First-principles data

Compound; System; Theory; ZPE(product) − ZPE(separated reactants) [eV]
hydrogen-terminated silicon (110) with one Si-H bond per top-layer atom; etch step (*Si)(*SiH)2Si(OH) + H2O2(g) → (*SiH)2Si(OH)2 + *Si(OH) (H2O2 breaking the Si-Si back bond), simulation cell of 1.25 nm²; r2SCAN+rVV10; 0.05